First-principles data

Compound & Functional & E − E$_{initial}$ [eV] \\
\hline
Si: the Si(001) surface with 4 Cl added and 2 Si removed, structure 103bd8 & PBEsol & -0.31 \\